Computed values

crystal; system; functional; remark; average O-Al ICOHP for added O at an fcc hollow site bonded to 3 Al [eV]; avg. O-Al ICOBI bond order (fcc hollow, added O bonded to 3 Al)
initially bare Al(111), after adsorbing 7.3 O per nm²; 0.83 nm² cell; r2SCAN+rVV10; from a provisional projection; -5.27; 0.50